Computed values

Within r2SCAN+rVV10, C8H2O4F4·2H2O [P21/c] is found to have a computed energy gap of 3.12 eV.
ordered InSe₀.₅S₀.₅ [No. 160] was studied in hybrid DFT (HSE06), where its computed energy gap equals 0.62 eV.
Within hybrid DFT (HSE06), BiK₂Rb₄Sb [No. 187] is found to have a computed energy gap of 0.58 eV.
Within hybrid DFT (HSE06), PbPdCa [No. 62] is found to have a computed energy gap of 0.00 eV.
ordered Sc₃.₅In₁.₅N [No. 65] was studied in DFT (r2SCAN), where its computed energy gap equals 0.00 eV.
PuY₂K₃O₆ [No. 12] was studied in hybrid DFT (HSE06), where its computed energy gap equals 2.84 eV.
Within hybrid DFT (HSE06), RuRb₂Cs₂O₄ [No. 12] is found to have a computed energy gap of 1.98 eV.
SrO₃ [No. 41] was studied in GW (G0W0 from r2SCAN), where its computed energy gap equals 5.84 eV.
Within DFT (r2SCAN), InCuZr [No. 216] is found to have a computed energy gap of 0.00 eV.
Within hybrid DFT (HSE06), USr₂N₃ [No. 70] is found to have a computed energy gap of 2.19 eV.
Within DFT (r2SCAN), Co₉Ti₂Sc [No. 166] is found to have a computed energy gap of 0.00 eV.
titanium(II) selenide [No. 187] was studied in hybrid DFT (HSE06), where its computed energy gap equals 0.00 eV.